r2SCAN+U predicts that Ga1 Mn2 Na1 O4 (I-42m) has a net moment of 0.0 μB/atom.